DFT results

TASK run on orthorhombic BaSi2, sodium replacing silicon (site 2 of 3), 1/16 substitution finished: net spin magnetic moment per cell = 1 Bohr magnetons, largest local magnetic moment (spin contribution) = 0.132 Bohr magnetons
HSE run on ZrTi3NbN5 (R3m), neutral Nb vacancy, 40-atom cell finished: electronic DOS in a window of about ±0.4 eV centered on the Fermi energy = 0.307 states/eV per atom
rVV10 run on Mg2InGa (P4/mmm), neutral Ga vacancy, 32-atom cell finished: electronic DOS in a window of about ±0.4 eV centered on the Fermi energy = 0.413 states/eV per atom
rVV10 run on monoclinic TiSn3S4Se4 (Pm), aluminum replacing tin (site 3 of 3), 1/6 substitution finished: substitutional energy = -0.81 eV
BEEF-vdW run on orthorhombic SrWO4(110) (Cmc21), film thickness 11.2 Å finished: IP = 6.34 eV
HSE run on RhPtGe (F-43m), neutral Rh-on-Ge antisite, 24-atom cell, from the pure elements (remark: doubtful: it includes the strain energy of another functional's geometry) finished: defect formation enthalpy ΔHf = 4.12 eV
HSE run on monoclinic Ba4SiGeTe8 (Pm) finished: E_form = -1.23 eV per atom
HSE run on tetragonal Sc2Rh5P2 (P4/mmm), neutral phosphorus-on-rhodium antisite defect (14-fold site), 36 atoms per supercell finished: electronic DOS in a window of about ±0.4 eV centered on the Fermi energy = 0.303 states/eV per atom